Simulation summary

We ran r²SCAN+rVV10 on the etch step (*O)3Si(NH2) + HF(g) + H2O(g) → (*O)2SiF(NH2) + *OH + H2O(g) (HF breaking the Si-O back bond, with H2O as the proton's relay) on α-cristobalite SiO$_{2}$ cut along the (101) plane and hydroxylated to 4.9 Q³ Si–OH groups per nm² (1.63 nm² surface cell) (remark: not checked against measurements; a proton is already shared or passed in the adsorbed state; other bonds change too) and found that its ΔE$_{ads}$ of the co-adsorbed reactant pair (negative if favorable) is -1.65 eV.